Calculations on Au_5 on TiN(111) with the next N plane completely substituted by O (most stable structure located, not reacted with the substrate) with RPBE (remark: the same calculation in r2SCAN+rVV10 missed its lab check; a larger cell may hold a lower, longer shape; rests on an intact structure that is metastable against reacting with the surface; an idealized termination) yield a binding energy per atom relative to isolated adatoms (positive = bound) of 1.54 eV and an energy to split into supported clusters of 3 and 2 atoms of 1.79 eV.
Calculations on zinc- and silicon-codoped wurtzite AlN, with 8.33% and 8.33% of cation sites occupied, respectively (zero pressure, one Al₄₀Zn₄Si₄N₄₈ SQS) with r2SCAN+rVV10 yield a mean Born effective charge of Al, ⊥ c of 2.56 e, a mean Born effective charge of aluminum parallel to the c axis of 2.70 e, a mean Born effective charge of Zn, ⊥ c of 1.74 e, a mean Born effective charge of zinc parallel to the c axis of 1.89 e, a mean Born effective charge of Si, ⊥ c of 3.08 e and a mean Born effective charge of silicon parallel to the c axis of 3.33 e.
With RPBE//rev-vdW-DF2, we obtain for the reaction AlH(CH3)Cl* → AlH(CH3)* + Cl* on Al/Ni-terminated NiAl(110) a transition-state energy relative to the adsorbed reactant of 0.63 eV and a transition-state energy relative to the gas-phase reactant of -0.56 eV.
Calculations on an O atom (bonded to 2 In and 2 Ga; 3.25 Å from the defect) at an O vacancy (charge +2; the missing O was bonded to 1 In, 1 Ga and 1 Zn; nearest metals In at 2.8 Å, Zn at 2.9 Å, Ga at 3.1 Å, In at 3.3 Å and Ga at 3.5 Å) in amorphous mixed oxide of indium, gallium and zinc in the atomic proportions 2:3:1 with HSE06 on r2SCAN geometries (remark: such values missed their lab check; a learned potential made the glass; includes a lasting rearrangement of the glass) yield a nuclear quadrupole coupling constant C_Q of ¹⁷O of -4.18 MHz.
Calculations on the appearance of S⁺ from gas-phase SI under electron impact (co-products: I + 2 e⁻) with CCSD(T)//ωB97X-D3(BJ) (remark: not checked against measurements) yield a thermochemical reaction threshold ΔE(0 K) of 12.35 eV.
Calculations on Pt substituting for one Al atom at a depth of 2.4 Å in Al(111) with rev-vdW-DF2 yield a Pt z-coordinate relative to the top atoms of the clean slab (positive towards vacuum) of -2.43 angstrom, a Pt offset from the lattice site of 0.05 angstrom, a shortest Pt–Al distance of 2.76 angstrom, a Pt Bader charge of -2.60 e and a largest host-lattice atomic displacement u_max of 0.08 angstrom.
Calculations on an O atom (neighbours Ga at 1.91 Å (which has 5 O), In at 2.09 Å (4 O), In at 2.13 Å (5 O); 3.06 Å from the defect) at an O vacancy (charge 0; the missing O was bonded to 2 In and 1 Ga; nearest metals In at 1.8 Å, In at 2.3 Å, Ga at 3.0 Å, Ga at 3.1 Å and Ga at 3.3 Å) in amorphous In-Ga mixed oxide with a molar In-to-Ga ratio of 1:1 (broadening of 1 eV, energy axis shifted so the ZnO peak matches experiment) with r2SCAN with a full core hole (remark: not checked against measurements; a learned potential made the glass) yield an O K-edge absorption intensity at the top of peak 1 of 3 (as a cross section) of 0.95 Mb, an O K-edge XANES peak height (absolute cross section, 2nd of 3 peaks) of 0.71 Mb and an oxygen K-edge X-ray absorption cross section at peak 3 of 3 of 0.66 Mb.
Calculations on intact adsorbed RuCp2 on clean Mo(110) surface (at a coverage of 0.89/nm²) with r2SCAN on r2SCAN+rVV10 geometries (remark: partly dissociated, with a bond stretched by over 18%) yield a Φ (with adsorbate) of 3.58 eV.
Calculations on an O atom (bonded to 3 Ga at 1.85 to 1.92 Å) in a-InGaZnO₄ model prepared by cooling at 270 K/ps (pristine structure from quench run 2) with r2SCAN with semicore states (remark: such values missed their lab check; a learned potential made the glass) yield a nuclear quadrupole coupling constant C_Q of ¹⁷O of 5.76 MHz.
With optB88-vdW//rev-vdW-DF2, we obtain for dissociation of adsorbed SiF₃CH₃ into adsorbed SiF₂CH₃ and an adsorbed F atom on Si-terminated PtSi(011) (axes b < a < c) (remark: not checked against measurements) a reaction energy E_rxn, non-interacting separate adsorbates of -0.90 eV.
With HSE06 (relaxed in HSE06), we obtain for N on O's site in amorphous Ga-Zn oxide (Ga:Zn = 1:1) (at an O site originally bonded to Ga at 1.92 Å, Ga at 1.96 Å, Zn at 2.00 Å, Zn at 2.21 Å) (remark: a learned potential made the glass; not checked against measurements, and a related check on crystals missed; one site in one model) a donor level (+1/0) below Ec of 1.97 eV, an acceptor level (0/-1) below Ec of 1.73 eV, a transition level (+1/-1) above Ev of 1.10 eV, a donor level (+1/0) above Ev of 0.98 eV and an acceptor level (0/-1) above Ev of 1.22 eV.
Calculations on the aqueous cleavage of the Ga-O bond of Ga(OH)2(H2O)-OSn(OH)3 (a cluster model of an oxide of In, Ga, Zn or Sn, such as IGZO or ITO) by HF2⁻ (3 additional explicit water molecules, 1 M etchant, pathway in which the metal first binds the incoming group) with PBE0-D3(BJ)/SMD//B3LYP-D4 (remark: this method missed its lab check; includes the metal's uptake of water; the metal may hold too few waters; forms with a further bridge, which can be much lower, were left out) yield a Gibbs free energy of the reactant complex relative to the separated reactants at 25 °C of -56.4 kJ mol⁻¹, a ΔG_TS1 referenced to the separate reactants (Ga–F bond making and H transfer, T = 25 °C) of -44.2 kJ mol⁻¹, a Gibbs free energy of the intermediate (bond intact, new non-water ligand on the metal) relative to the separated reactants at 25 °C of -65.0 kJ mol⁻¹, a ΔG(isolated reactants → transition state 2) for cleavage of the Ga–O bond at 25 °C of -48.3 kJ mol⁻¹ and a Gibbs free energy of the product complex relative to the separated reactants at 25 °C of -71.6 kJ mol⁻¹.
Calculations on a hafnium vacancy next to a hydrogen interstitial defect in zircon-type hafnium silicate (defect charge -3, C1 point symmetry) with HSE06 at r2SCAN's lattice yield a H-O bond distance at the defect site of 0.972 angstrom and a H···O distance from the defect H atom to the nearest acceptor it points toward of 2.181 angstrom.
Calculations on the gas-phase ligand exchange Ti(N(CH3)2)4 + Al(CH3)3 → Ti(N(CH3)2)3(CH3) + Al(N(CH3)2)(CH3)2 with ωB97X-D3(BJ) yield an internuclear separation of the reacting Ti–N bond in the first reactant of 1.90 angstrom, a MBO of the reacting Ti–N bond in reactant 1 of 0.96, a first reactant's Hirshfeld charge on titanium of 0.51 e, a second reactant's reacting Al–C bond length of 1.96 angstrom, an Al–C Mayer bond order in the second reactant (reacting bond) of 1.05 and a Hirshfeld charge of the aluminum atom in the second reactant of 0.59 e.
With optB88-vdW//rev-vdW-DF2, we obtain for an adlayer of CN on the Si-terminated (110) surface of Mo₃Si (1.35 nm² surface supercell) (remark: not checked against measurements) a ΔEf per adsorbate at θ = 0.7 nm⁻² (ref. CH₄(g), NH₃(g), H₂(g)) of 2.47 eV and a ΔEf per adsorbate at θ = 5.9 nm⁻² (ref. CH₄(g), NH₃(g), H₂(g)) of 2.29 eV.
Calculations on a substitutional H on an O site in amorphous indium zinc oxide (In/Zn = 5/1) (EF at the CBM, chemical potentials referenced to ½O₂ and ½H₂) with DFT-r2SCAN (remark: a learned potential made the glass; not checked against measurements) yield a standard deviation of the site-dependent formation energy for the charge state q = +1 of 0.31 eV.
Calculations on the gas-phase reaction [HfCl4]2 → 2 HfCl4 with a collision-limit estimate on CCSD(T)//PBE0-D3(BJ) (remark: not checked against measurements; at the collision or kT/h limit) yield an upper bound on log10(k∞/s⁻¹) at 200 °C of 13.0.
Calculations on a Ga atom (bonded to 4 N at 1.94 to 1.96 Å; 6.3 Å into the GaN from the interface) in a stack of Si₃N₄/GaN(11̄00) with DFT-HSE06 (remark: one small model of the interface) yield a Ga IAO charge (ground state) of 0.85 e.
Calculations on the aqueous conversion of [Au(C3H3O4)(OH)(H2O)2]⁺ (square planar, singlet, ligand bound by 1 carboxyl O, protonated at carboxyl O) to [Au(C3H2O4)(H2O)2]⁺ (square planar, singlet, ligand bound by 2 carboxyl O) (balanced by liquid water; ligand, in any protonation state: malonate) with LC-ωPBE-D3(BJ)/SMD//B3LYP-D4 with no outer waters (remark: not checked against measurements) yield a ΔG° at 25 °C of -3.1 kJ mol⁻¹.
Calculations on bis(ethylcyclopentadienyl)ruthenium adsorbed on a full inhibitor layer of acetylacetone (enol) (bound by Hacac + OH* → C5H7O2* + H2O; 3.0 per nm²) on hydroxylated (1̄11) surface of monoclinic ZrO₂, with 4.5 bridging OH groups per nm² (1.33 nm² supercell, gas pressure 10 Pa) with transition-state theory on optB88-vdW//r2SCAN+rVV10 (remark: not checked against measurements; with estimated vibrations) yield a lg θeq for molecular adsorption at 250 °C, with no reactions considered of -6.7.
With PBE0-D3(BJ)//ωB97X-D3(BJ), we obtain for the gas-phase dissociative electron attachment e⁻ + Pt(acac)2 → Pt(acac)⁻ + acac (acac: acetylacetonato) (remark: not checked against measurements) a thermochemical reaction threshold ΔE(0 K) of 3.69 eV.
With DFT-r2SCAN, we obtain for cubic platinum dibismuthide (remark: without dispersion, so weakly bound layers or chains may lie too far apart) an a of 6.769 angstrom. Experimentally, it has a = 6.68 Å (pyrite type).
Calculations on the gas-phase reaction Ag(iPr-amd) → Ag + iPr-amd (iPr-amd: N,N'-diisopropylacetamidinato) with PBE0-D3(BJ) yield a shortest Ag-N distance to the leaving ligand in the reactant of 2.246 angstrom, a longest Ag-N bond length to the leaving ligand in the reactant of 2.257 angstrom, a total Wiberg-Mayer bond index to the leaving ligand of 0.66, a Bader charge of the leaving ligand in the reactant of -0.54 e and a ΔE_elec for dissociation into unrelaxed fragments of 214 kJ mol⁻¹.
With harmonic transition-state theory on RPBE//rev-vdW-DF2, we obtain for the reaction (Cp)* → cyclo[CCHCHCHCH]* + H* on Rh(111) precovered with 3.0 I per nm² (1.01 nm² surface supercell) a log10(k1/s⁻¹), forward step, T = 200 °C of 0.9, a log10(k1/s⁻¹), forward step, T = 300 °C of 3.1, a log10(k1/s⁻¹), forward step, T = 400 °C of 4.6 and a base-10 logarithm of the per-site reverse rate constant in s⁻¹ at 300 °C and unit coverages of 8.7.
Calculations on a hydrogen interstitial defect next to a nitrogen interstitial defect in m-hafnium oxide (charge -1, spin 1/2, about C1 symmetry, nucleus: Hf with 7 O at 2.05 to 2.36 Å and 1 N at 2.32 Å, 2.32 Å from the atom with the most spin) with r2SCAN on HSE06 geometries (remark: this charge is never the stable one) yield a ∫(ρ↑ − ρ↓) dV over the atom's Voronoi cell of 0.028 electrons.
With RPBE on rescaled r2SCAN geometries, we obtain for a free-standing 1.24 nm diameter [111] nanowire of Nb (Im-3m) (19 atoms per repeat, 300 K, current along the wire) (remark: not checked against measurements; functionals differ widely on its moments) a ballistic conductance of 14.1 G₀, a ballistic conductance normalised to cross-sectional area of 0.894 ×10¹⁵ S/m², a bulk-normalized ballistic conductance per area of 0.487 and a conductivity normalised by its bulk value at the same constant τ of 0.307.
With PBE0-D3(BJ)//ωB97X-D3(BJ), we obtain for the gas-phase reaction WCl5 + SiF(OH)(OSiH3)2 → W(OSiF(OSiH3)2)Cl4 + HCl (second reactant: a molecular model of a silanol beside a fluoride; surface modeled: silica) (remark: not checked against measurements; strong spin-orbit coupling is left out) an enthalpy of reaction at 298 K of -39.2 kJ mol⁻¹.
Calculations on SiH₄ adsorbed on a (0001) ruthenium surface already carrying 1.9 acetylacetonate groups per square nanometer (1.59 nm² cell, acac: acetylacetonate) with r2SCAN+rVV10//rev-vdW-DF2 (remark: the same calculation in rev-vdW-DF2 missed its lab check on clean surfaces; an adsorbed state may be short-lived; it may split as it lands) yield an E_ads (negative if bound) of -0.86 eV.
Calculations on Gd-doped m-ZrO₂ (P21/c), 12.5 cat% Gd, with 3.12% compensating O vacancies (epitaxial constraint: polar phase (001), biaxial strain -2%, orientation of lowest energy for this phase, 1 SQS, Zr₂₈Gd₄O₆₂) with DFT (LDA) (remark: not checked against measurements) yield a min(apc, bpc, cpc) of 4.963 angstrom, a bpc (apc ≤ bpc ≤ cpc) of 5.124 angstrom and a longest pseudocubic lattice parameter of 5.369 angstrom.
With HSE06 on r2SCAN+rVV10 geometries, we obtain for co-substituted Sc_Al–O_N pair at the 180° (112̄0) DW in wurtzite-phase AlN (armchair wall between inversion domains, defect charge +1, coordinates (0.333, 0.667, 0) and (0.333, 0.667, -0.5) referred to the nonpolar parent cell, one complex in 107 Å² of wall, propagation under a planar-wall constraint) (remark: not checked against measurements; uncorrected for its images' field, which can attract the wall) a migration barrier for the domain-wall step through the defect, easier direction of 1.678 eV, an Ea for the wall step through the defect, harder direction of 1.829 eV, a highest overall energy barrier for domain-wall motion past the defect in the easier direction of 2.159 eV and an Ea for domain-wall motion past the defect (overall, hard direction) of 2.397 eV.
With optB88-vdW//rev-vdW-DF2, we obtain for the reaction AlH2* → AlH* + H* on Al-terminated Al3Ti(110) (remark: the same calculation in rev-vdW-DF2 missed its lab check) a transition-state energy relative to the adsorbed reactant of 0.35 eV.
With DFT-r2SCAN, we obtain for a-Al₂O₃/a-InGa₃Zn₂O₈ interface with a nearby oxygen vacancy (interface 2, depth 6.5 Å into a-InGa₃Zn₂O₈, CN(Ga) = 1, CN(In) = 2, CN(Zn) = 1, Fermi energy at the a-InGa₃Zn₂O₈ VBM, molecular O₂ as reference) (remark: one site in one model; a nearby site is lower; a lower state of another sort isn't counted; not converged with the cell's size; a lower structure may be missing; not checked against measurements) a formation energy for a defect charge of +2 of 0.67 eV.